Simulation summary

Calculations on MgPH2Br (space group Pmmn) with DFT (r2SCAN) yield a formation energy per atom of -0.65 eV per atom. Calculations on LaTiNbO6 (space group No. 5) with hybrid DFT (HSE06) yield a calculated E_gap of 4.98 eV. With r²SCAN+rVV10, we obtain for KIr3Te6 (space group R-3) (no spin) a calculated E_gap of 0.00 eV. With r²SCAN+D4, we obtain for Li6AcSb3 (space group No. 166) a formation energy per atom of -0.89 eV per atom.